Calculated properties

We ran HSE06 on Si-site Pt (Pt_Si) in β-silicon nitride (P63/m, hexagonal) (charge -1, spin 1/2, about C1 symmetry, nucleus: Pt with 4 N at 1.97 to 2.12 Å, part of the defect and with the most spin) (remark: transition-metal guests' couplings missed their lab check; much of the isotropic part may be the PAW potential's error; the orbital term is left out, and may be large) and found that its ¹⁹⁵Pt principal hyperfine coupling constant (smallest in magnitude) is 113 MHz, its intermediate-magnitude principal value of the ¹⁹⁵Pt hyperfine tensor is -705 MHz, its principal component of A(¹⁹⁵Pt) with the largest absolute value is -894 MHz and its core-polarization part of the isotropic ¹⁹⁵Pt hyperfine coupling is -973 MHz.